{"compound": "amorphous Si3N4 with 4.3 NH2 and 4.3 NH per nm²", "system": "reaction N-H* + HfCp(NMe2)3 → N-Hf(C5H5)(NMe2)2* + HNMe2 (HfCp(NMe2)3 = (cyclopentadienyl)tris(dimethylamido)hafnium) at a full inhibitor layer of pivalic acid (bound by tBuCOOH + NH2* → C5H9O2* + NH3; 3.4 per nm²), 1.16 nm² cell, gas at 10 Pa", "method": "transition-state theory on rev-vdW-DF2//r2SCAN+rVV10", "remark": "not checked against measurements; from a constrained structure, not a true saddle; its edge-sharing tetrahedra may be unusually reactive; one patch of a glass that a learned potential made; the slab has a lower form; with estimated vibrations", "log10 of the rate constant of the reaction from the adsorbed state in s⁻¹ (250 °C)": -89.9}